Computed values

KC in Immm, (1 0 0) face, 7.0 Å thick film
functional: PBE+D3(BJ)
electron affinity: 1.0 eV

Ga$_3$AsSb$_2$ in Imm2, (1 0 0) face, 6.4 Å thick film
functional: DFT-PBE
electron affinity: 4.5 eV

wurtzite CdSe in P6$_3$mc, (10-10) face, 11.2 Å thick film
functional: HSE06@PBE
electron affinity: 4.3 eV
measured: CdSe (wurtzite, P63mc): electron affinity 4.95 eV (300 K)

SnSi in Pmma, (1 0 0) face, 4.2 Å slab, dangling bonds saturated with H
functional: DFT-PBE
electron affinity: 3.7 eV

BAs, (110) film, about 14 Å thick
functional: DFT-PBE
electron affinity: 4.8 eV

stishovite (SiO$_2$) in P4$_2$/mnm, (1 1 0) face, 8.9 Å thick film
functional: DFT-PBEsol
electron affinity: 4.3 eV
measured: SiO2 (amorphous): electron affinity 0.9 eV (298 K)

lautite (CuAsS) in Pnma, (100) surface, 11.2 Å film
functional: DFT-r2SCAN
electron affinity: 4.1 eV

Mg$_2$CdZnO$_4$ in P3m1, (11-20) face, 5.0 Å thick film
functional: PBE+D3
electron affinity: 3.8 eV

corundum-type Ga$_2$O$_3$, (0001) face, 4.5 Å thick film
functional: HSE06@PBE
electron affinity: 3.6 eV
measured: Ga2O3 (C2/m): electron affinity 4 eV (approximate)

hexagonal antiperovskite Ba$_3$NSb, (11-20) face, 15.2 Å thick film
functional: DFT-PBE
electron affinity: 1.9 eV

Hf$_3$S$_5$Se in R3, 2D form, 3-layer-thick film
functional: DFT-PBEsol
electron affinity: 5.2 eV

Ga$_2$AlP$_3$ in Imm2, (1 0 0) face, 11.7 Å thick film
functional: DFT (LDA)
electron affinity: 4.4 eV